DFT results

We ran DFT-r2SCAN on NbZn2Ga (space group P4/mmm) and found that its electric field gradient (EFG) Vzz at niobium nuclei is -1.54 ×10²¹ V/m², its EFG asymmetry parameter η at the Nb site is 0.00, its absolute value of the nuclear quadrupole coupling constant of niobium is 11.9 MHz, its highest ν_NQR(Nb) is 1.98 MHz, its electric field gradient (EFG) Vzz at zinc nuclei is 6.28 ×10²¹ V/m² and its EFG asymmetry parameter η at the Zn site is 0.39.
When Mg2Ag4Zn3 intermetallic (space group C2/m, No. 12) is calculated with DFT-r2SCAN, the mean net atomic charge of Mg from Bader analysis is 1.58 e, the mean net atomic charge of Ag from Bader analysis is -0.76 e and the mean net atomic charge of Zn from Bader analysis is -0.04 e.
When Hf5ZnSb3 (space group P63/mcm) is calculated with DFT-r2SCAN, the DOS at EF with SOC is 0.41 per eV per atom.
We ran DFT-r2SCAN on Rh4PdPt2 intermetallic (space group R-3m, No. 166) and found that its mean atomic volume is 14 Å³/atom.